Simulation summary

Ni₂V₂O₇ (space group Fdd2, no. 43) by r²SCAN+U => maximal altermagnetic spin-splitting energy 0.46 eV, avg. altermagnetic splitting ΔE_avg 0.049 eV, energy of the lowest non-altermagnetic order relative to the lowest altermagnetic order 0.3 meV per magnetic atom
Ni₂MoO₅ (space group I4₁/amd, no. 141) by r²SCAN => maximal altermagnetic spin-splitting energy 0.29 eV, avg. altermagnetic splitting ΔE_avg 0.063 eV, energy of the lowest non-altermagnetic order relative to the lowest altermagnetic order 15.7 meV per magnetic atom